Simulation summary

one Cl atom replacing one O atom in a-InGaZnO₄, O site with Ga–O = 1.86 Å, Zn–O = 1.97 Å and In–O = 2.21 Å before defect formation; DD-PBE0 (remark: a learned potential made the glass; not checked against measurements; one site in one model; includes a lasting rearrangement of the glass); transition level below conduction band (+1/-1): -0.33 eV